Calculated properties

| compound | space group | case | method | near-Fermi-level density of states (DOS, window half-width ≈ 0.2 eV) [states/eV per atom] |
|---|---|---|---|---|
| Ag3Cu3Sn2 | Pm | +2% uniaxial strain along [001], other dimensions held | PBE+D3(BJ) | 0.263 |